the reaction CH3CC(O)CHC* → CH3C* + CCHCO* on Ru(0001) by harmonic transition-state theory on RPBE//rev-vdW-DF2 -> log10 of the forward rate coefficient in s⁻¹ at 200 °C 9.1, log10 of the forward rate coefficient in s⁻¹ at 300 °C 9.8, log10 of the forward rate coefficient in s⁻¹ at 400 °C 10.3, log10 of the backward rate constant in site⁻¹ s⁻¹ at 300 °C and unit coverages 2.6
the reaction BH2OC(CH3)(CHC(CH3)(O))* → acac* + BH2* on Mo(110), acac: acetylacetonate by harmonic transition-state theory on rev-vdW-DF2 (remark: this method missed its lab check on barriers) -> log10 of the forward rate coefficient in s⁻¹ at 200 °C 8.4, log10 of the forward rate coefficient in s⁻¹ at 300 °C 9.4, log10 of the forward rate coefficient in s⁻¹ at 400 °C 10.1, log10 of the backward rate constant in site⁻¹ s⁻¹ at 300 °C and unit coverages 4.4, log10 of the reactive sticking coefficient at 300 °C 0.0
the reaction Si2H6* → 2 SiH3* on Co/Si-terminated CoSi(100) by harmonic transition-state theory on r2SCAN+rVV10//rev-vdW-DF2 (remark: the same calculation in rev-vdW-DF2 missed its lab check on barriers; it probably has a faster way to split; the slab's lower magnetic state isn't used) -> log10 of the forward rate coefficient in s⁻¹ at 200 °C 5.8, log10 of the forward rate coefficient in s⁻¹ at 300 °C 6.9, log10 of the forward rate coefficient in s⁻¹ at 400 °C 7.7, log10 of the backward rate constant in site⁻¹ s⁻¹ at 300 °C and unit coverages 4.4, log10 of the reactive sticking coefficient at 300 °C 0.0
the reaction CH3NHC* → CH2NHC* + H* on Si-terminated CoSi2(111) by harmonic transition-state theory on rev-vdW-DF2 (remark: this method missed its lab check on barriers) -> log10 of the forward rate coefficient in s⁻¹ at 200 °C -3.3, log10 of the forward rate coefficient in s⁻¹ at 300 °C -0.7, log10 of the forward rate coefficient in s⁻¹ at 400 °C 1.2, log10 of the backward rate constant in site⁻¹ s⁻¹ at 300 °C and unit coverages 0.3
CH3C(CH)N(a) → CH3C(C)N(a) + H(a) on the Al-terminated (110) face of Al3Ta by harmonic transition-state theory on r2SCAN+rVV10//rev-vdW-DF2 (remark: the same calculation in rev-vdW-DF2 missed its lab check on barriers; no saddle, as the path falls straight to the products) -> log10 of the forward rate coefficient in s⁻¹ at 200 °C -2.9, log10 of the forward rate coefficient in s⁻¹ at 300 °C -0.3, log10 of the forward rate coefficient in s⁻¹ at 400 °C 1.5, log10 of the backward rate constant in site⁻¹ s⁻¹ at 300 °C and unit coverages 3.0
*AlClI$_3$ → *AlClI$_2$ + *I on the Al/Sc-terminated Al$_3$Sc(111) facet by harmonic transition-state theory on rev-vdW-DF2 (remark: this method missed its lab check on barriers; further bonds break past the saddle) -> log10 of the forward rate coefficient in s⁻¹ at 200 °C 10.6, log10 of the forward rate coefficient in s⁻¹ at 300 °C 10.9, log10 of the forward rate coefficient in s⁻¹ at 400 °C 11.1, log10 of the backward rate constant in site⁻¹ s⁻¹ at 300 °C and unit coverages 3.2
the reaction CH3C(CH)O* → CH3C(C)O* + H* on Si-terminated MnP-type RhSi(011) (axes b < a < c) by harmonic transition-state theory on RPBE//rev-vdW-DF2 -> log10 of the forward rate coefficient in s⁻¹ at 200 °C -1.5, log10 of the forward rate coefficient in s⁻¹ at 300 °C 1.1, log10 of the forward rate coefficient in s⁻¹ at 400 °C 2.9, log10 of the backward rate constant in site⁻¹ s⁻¹ at 300 °C and unit coverages 7.1
reaction C6H6* → cyclo[CCHCHCHCHCH]* + H* on Mo/N-terminated β-Mo2N(001) by harmonic transition-state theory on r2SCAN+rVV10//rev-vdW-DF2 (remark: the same calculation in rev-vdW-DF2 missed its lab check on barriers) -> log10 of the forward rate coefficient in s⁻¹ at 200 °C 0.7, log10 of the forward rate coefficient in s⁻¹ at 300 °C 2.8, log10 of the forward rate coefficient in s⁻¹ at 400 °C 4.4, log10 of the backward rate constant in site⁻¹ s⁻¹ at 300 °C and unit coverages 6.4, log10 of the reactive sticking coefficient at 300 °C 0.0